Computed values

DFT (r2SCAN) run on CsAuHg (space group #51) finished: enthalpy of formation = -0.3 eV per atom
DFT (r2SCAN) run on Rb3Co2H9 (space group P63/mmc) finished: mean atomic volume = 15 A^3/atom
DFT (r2SCAN) run on Sr2Pd2ZnGa (space group #72) finished: Bader volume averaged over Sr sites = 21.8 Å^3, Bader volume averaged over Pd sites = 32.8 Å^3, Bader volume averaged over Zn sites = 16.8 Å^3, Bader volume averaged over Ga sites = 17.3 Å^3
hybrid DFT (HSE06) run on C12H14N2O6S (space group C2/c) finished: calculated Eg (direct) = 4.96 eV, calculated band gap with SOC = 4.91 eV